{"compound": "ZnInGaO4", "space_group": "R3m", "system": "As-on-Zn substitution, ordered structure, charge state +1, phonon-carrier scattering neglected, defect concentration 1×10²⁰ cm⁻³, directionally averaged", "method": "PBEsol (partly with r²SCAN force constants) + T-matrix and Boltzmann transport", "remark": "the same calculation in r2SCAN missed its lab check on dopants that give free carriers; the defect's scattering is probably a little low; the real, disordered material conducts heat much less well; rough, as it relaxed to another structure than r2SCAN's; that move may be an artifact of one k-point", "lattice thermal conductivity κ_L at 200 K [W/(m·K)]": 20.7, "lattice thermal conductivity κ_L at 400 K [W/(m·K)]": 10.8, "lattice thermal conductivity κ_L at 600 K [W/(m·K)]": 7.46}
{"compound": "InAs", "system": "B-on-In substitution, neutral defects at 1e20 cm⁻³", "method": "HSE06 (partly with r²SCAN force constants) + T-matrix and Boltzmann transport", "remark": "the same calculation in r2SCAN missed its lab check", "lattice thermal conductivity κ_L at 200 K [W/(m·K)]": 23.9, "lattice thermal conductivity κ_L at 400 K [W/(m·K)]": 13.2, "lattice thermal conductivity κ_L at 600 K [W/(m·K)]": 8.91}
{"compound": "rutile SnO2", "space_group": "P42/mnm", "system": "Hf on Sn's site, neutral, 1e20 defects/cm³, averaged over directions", "method": "PBEsol (partly with r²SCAN force constants) + T-matrix and Boltzmann transport", "remark": "the same calculation in r2SCAN missed its lab check", "lattice thermal conductivity κ_L at 200 K [W/(m·K)]": 48.6, "lattice thermal conductivity κ_L at 400 K [W/(m·K)]": 23.4, "lattice thermal conductivity κ_L at 600 K [W/(m·K)]": 15.3}
{"compound": "zinc-blende BAs", "system": "Ti-on-B substitution, q = 0, S = 1/2, Ti displaced from the lattice site, akin to an interstitial–vacancy complex, defect density 1e20 cm⁻³", "method": "PBEsol (partly with r²SCAN force constants) + T-matrix and Boltzmann transport", "remark": "the same calculation in r2SCAN missed its lab check; leaves out scattering by the defect's spin or reorientation; rough, as its electronic state depends on the k-points; sensitive to a small gap between the defect's levels", "lattice thermal conductivity κ_L at 200 K [W/(m·K)]": 104, "lattice thermal conductivity κ_L at 400 K [W/(m·K)]": 64.0, "lattice thermal conductivity κ_L at 600 K [W/(m·K)]": 50.8}
{"compound": "monoclinic Ga2O3", "system": "Fe-on-Ga substitution, octahedral Ga site, charge +2, 3 unpaired electrons, no free-carrier scattering, 1e20 defects/cm³, averaged over directions", "method": "r²SCAN + T-matrix and Boltzmann transport", "remark": "this method missed its lab check on dopants that give free carriers; the defect's scattering is probably a little low; leaves out scattering by the defect's spin or reorientation; the change in the bonds probably reaches beyond the atoms calculated", "lattice thermal conductivity κ_L at 200 K [W/(m·K)]": 25.8, "lattice thermal conductivity κ_L at 400 K [W/(m·K)]": 12.2, "lattice thermal conductivity κ_L at 600 K [W/(m·K)]": 8.09}
{"compound": "MgO", "system": "Ge-on-Mg substitution, neutral defects at 1e20 cm⁻³", "method": "r²SCAN + T-matrix and Boltzmann transport", "remark": "this method missed its lab check", "lattice thermal conductivity κ_L at 200 K [W/(m·K)]": 59.5, "lattice thermal conductivity κ_L at 400 K [W/(m·K)]": 31.3, "lattice thermal conductivity κ_L at 600 K [W/(m·K)]": 20.8}
{"compound": "Si", "system": "Cr interstitial, charge state +1, 5 unpaired electrons, free-carrier scattering neglected, defect concentration 1 × 10²⁰ cm⁻³", "method": "HSE06 (partly with r²SCAN force constants) + T-matrix and Boltzmann transport", "remark": "the same calculation in r2SCAN missed its lab check on dopants that give free carriers; leaves out scattering by the defect's spin or reorientation", "lattice thermal conductivity κ_L at 200 K [W/(m·K)]": 139, "lattice thermal conductivity κ_L at 400 K [W/(m·K)]": 70.6, "lattice thermal conductivity κ_L at 600 K [W/(m·K)]": 48.8}
{"compound": "ZnO", "system": "Li-on-Zn substitution, -1 charge state, 1 × 10²⁰ defects per cm³, excluding scattering by free carriers, isotropic average", "method": "HSE06 (partly with r²SCAN force constants) + T-matrix and Boltzmann transport", "remark": "the same calculation in r2SCAN missed its lab check on dopants that give free carriers; the defect's scattering is probably a little low", "lattice thermal conductivity κ_L at 200 K [W/(m·K)]": 69.9, "lattice thermal conductivity κ_L at 400 K [W/(m·K)]": 31.8, "lattice thermal conductivity κ_L at 600 K [W/(m·K)]": 19.9}
{"compound": "zinc-blende GeSi", "space_group": "F-43m", "system": "Ta-on-Ge substitution, ordered cell, 1 × 10²⁰ defects per cm³, each with charge -1 and 2 unpaired electrons, no phonon scattering by free carriers", "method": "r²SCAN + T-matrix and Boltzmann transport", "remark": "this method missed its lab check on dopants that give free carriers; leaves out scattering by the defect's spin or reorientation; the real, disordered material conducts heat much less well", "lattice thermal conductivity κ_L at 200 K [W/(m·K)]": 51.7, "lattice thermal conductivity κ_L at 400 K [W/(m·K)]": 31.4, "lattice thermal conductivity κ_L at 600 K [W/(m·K)]": 24.1}
{"compound": "zinc-blende GaSb", "space_group": "F-43m", "system": "P on Sb's site, neutral, 1e20 defects/cm³", "method": "PBEsol (partly with r²SCAN force constants) + T-matrix and Boltzmann transport", "remark": "the same calculation in r2SCAN missed its lab check; the host's gap nearly or wholly closes in this functional", "lattice thermal conductivity κ_L at 200 K [W/(m·K)]": 31.4, "lattice thermal conductivity κ_L at 400 K [W/(m·K)]": 16.2, "lattice thermal conductivity κ_L at 600 K [W/(m·K)]": 10.3}
{"compound": "c-BN", "system": "F-on-N substitution, neutral defects at 1e20 cm⁻³", "method": "HSE06 (partly with r²SCAN force constants) + T-matrix and Boltzmann transport", "remark": "the same calculation in r2SCAN missed its lab check; from a small supercell, whose images affect the defect strongly; rough, as a distortion around the defect is nearly unstable", "lattice thermal conductivity κ_L at 200 K [W/(m·K)]": 461, "lattice thermal conductivity κ_L at 400 K [W/(m·K)]": 310, "lattice thermal conductivity κ_L at 600 K [W/(m·K)]": 270}
{"compound": "cubic In2O3", "system": "As-on-In substitution, 1 × 10²⁰ cm⁻³ defects in the +2 charge state on S6 indium sites, excluding phonon scattering by free carriers", "method": "PBEsol (partly with r²SCAN force constants) + T-matrix and Boltzmann transport", "remark": "the same calculation in r2SCAN missed its lab check on dopants that give free carriers; the defect's scattering is probably a little low", "lattice thermal conductivity κ_L at 200 K [W/(m·K)]": 19.4, "lattice thermal conductivity κ_L at 400 K [W/(m·K)]": 8.68, "lattice thermal conductivity κ_L at 600 K [W/(m·K)]": 5.85}
{"compound": "β-Si3N4", "space_group": "P63/m", "system": "vacancy on N's site, 2c (on the threefold axis) N site, charge +1, no free-carrier scattering, 1e20 defects/cm³, averaged over directions", "method": "r²SCAN + T-matrix and Boltzmann transport", "remark": "this method missed its lab check on dopants that give free carriers; the defect's scattering is probably a little low; this method makes the pure crystal's conductivity far too high; a lower structure may have been missed; this charge state may not be the stable one", "lattice thermal conductivity κ_L at 200 K [W/(m·K)]": 155, "lattice thermal conductivity κ_L at 400 K [W/(m·K)]": 80.5, "lattice thermal conductivity κ_L at 600 K [W/(m·K)]": 55.6}
{"compound": "α-Al2O3", "system": "Ni-on-Al substitution, orientation-averaged, defect charge -1, spin moment 2 μ_B, concentration 1·10²⁰ cm⁻³, neglecting scattering by free electrons and holes", "method": "PBEsol (partly with r²SCAN force constants) + T-matrix and Boltzmann transport", "remark": "the same calculation in r2SCAN missed its lab check on dopants that give free carriers; the defect's scattering is probably a little low; leaves out scattering by the defect's spin or reorientation", "lattice thermal conductivity κ_L at 200 K [W/(m·K)]": 54.5, "lattice thermal conductivity κ_L at 400 K [W/(m·K)]": 22.4, "lattice thermal conductivity κ_L at 600 K [W/(m·K)]": 14.8}
{"compound": "zinc-blende BP", "system": "Si-on-B substitution, 1E20 defects/cc, defect charge +1, free-carrier scattering off", "method": "r²SCAN + T-matrix and Boltzmann transport", "remark": "this method missed its lab check on dopants that give free carriers", "lattice thermal conductivity κ_L at 200 K [W/(m·K)]": 503, "lattice thermal conductivity κ_L at 400 K [W/(m·K)]": 211, "lattice thermal conductivity κ_L at 600 K [W/(m·K)]": 140}
{"compound": "4H-SiC", "space_group": "P6_3mc", "system": "Ti-on-Si substitution, 1×10²⁰ cm⁻³ neutral defects on silicon k sites in 4H, averaged over crystal directions", "method": "PBEsol (partly with r²SCAN force constants) + T-matrix and Boltzmann transport", "remark": "the same calculation in r2SCAN missed its lab check; from a small supercell, whose images affect the defect strongly", "lattice thermal conductivity κ_L at 200 K [W/(m·K)]": 391, "lattice thermal conductivity κ_L at 400 K [W/(m·K)]": 161, "lattice thermal conductivity κ_L at 600 K [W/(m·K)]": 106}
{"compound": "m-ZrO2", "system": "vacancy on the Zr sublattice, -4 charge state, 1 × 10²⁰ defects per cm³, excluding scattering by free carriers, isotropic average", "method": "HSE06 (partly with r²SCAN force constants) + T-matrix and Boltzmann transport", "remark": "the same calculation in r2SCAN missed its lab check on dopants that give free carriers; the defect's scattering is probably a little low; the change in the bonds probably reaches beyond the atoms calculated; the host's anharmonic force constants fit less well than usual; a lower structure may have been missed; this charge state may not be the stable one", "lattice thermal conductivity κ_L at 200 K [W/(m·K)]": 9.32, "lattice thermal conductivity κ_L at 400 K [W/(m·K)]": 5.89, "lattice thermal conductivity κ_L at 600 K [W/(m·K)]": 4.53}
{"compound": "AlN", "system": "Re-on-Al substitution, defect charge q = 0, n_def = 1 × 10^20 cm^-3, orientation-averaged", "method": "r²SCAN + T-matrix and Boltzmann transport", "remark": "this method missed its lab check", "lattice thermal conductivity κ_L at 200 K [W/(m·K)]": 125, "lattice thermal conductivity κ_L at 400 K [W/(m·K)]": 83.9, "lattice thermal conductivity κ_L at 600 K [W/(m·K)]": 63.5}
{"compound": "baddeleyite-type HfO2", "system": "B-on-Hf substitution, q = -1, B relaxed into a vacancy–B_i-like complex, phonon–electron scattering omitted, n_def = 1 × 10^20 cm^-3, directional avg.", "method": "r²SCAN + T-matrix and Boltzmann transport", "remark": "this method missed its lab check on dopants that give free carriers; the defect's scattering is probably a little low; the host's anharmonic force constants fit less well than usual", "lattice thermal conductivity κ_L at 200 K [W/(m·K)]": 13.8, "lattice thermal conductivity κ_L at 400 K [W/(m·K)]": 7.73, "lattice thermal conductivity κ_L at 600 K [W/(m·K)]": 5.54}
{"compound": "C", "space_group": "Fd-3m", "system": "Mg interstitial, neutral defects at 1e20 cm⁻³", "method": "PBEsol (partly with r²SCAN force constants) + T-matrix and Boltzmann transport", "remark": "the same calculation in r2SCAN missed its lab check; from a small supercell, whose images affect the defect strongly", "lattice thermal conductivity κ_L at 200 K [W/(m·K)]": 927, "lattice thermal conductivity κ_L at 400 K [W/(m·K)]": 371, "lattice thermal conductivity κ_L at 600 K [W/(m·K)]": 314}
{"compound": "AlAs", "system": "B-on-As substitution, 1E20 defects/cc, defect charge -2, free-carrier scattering off", "method": "PBEsol (partly with r²SCAN force constants) + T-matrix and Boltzmann transport", "remark": "the same calculation in r2SCAN missed its lab check on dopants that give free carriers; the defect's scattering is probably a little low", "lattice thermal conductivity κ_L at 200 K [W/(m·K)]": 59.1, "lattice thermal conductivity κ_L at 400 K [W/(m·K)]": 31.5, "lattice thermal conductivity κ_L at 600 K [W/(m·K)]": 21.2}
{"compound": "zinc-blende InP", "space_group": "F-43m", "system": "Ti on In's site, charge +1, no free-carrier scattering, 1e20 defects/cm³", "method": "r²SCAN + T-matrix and Boltzmann transport", "remark": "this method missed its lab check on dopants that give free carriers; the defect's scattering is probably a little low", "lattice thermal conductivity κ_L at 200 K [W/(m·K)]": 38.6, "lattice thermal conductivity κ_L at 400 K [W/(m·K)]": 22.3, "lattice thermal conductivity κ_L at 600 K [W/(m·K)]": 15.5}
{"compound": "zinc-blende AlP", "space_group": "F-43m", "system": "C-on-Al substitution, 1E20 defects/cc, defect charge +1, free-carrier scattering off", "method": "r²SCAN + T-matrix and Boltzmann transport", "remark": "this method missed its lab check on dopants that give free carriers; the defect's scattering is probably a little low", "lattice thermal conductivity κ_L at 200 K [W/(m·K)]": 99.1, "lattice thermal conductivity κ_L at 400 K [W/(m·K)]": 48.7, "lattice thermal conductivity κ_L at 600 K [W/(m·K)]": 33.1}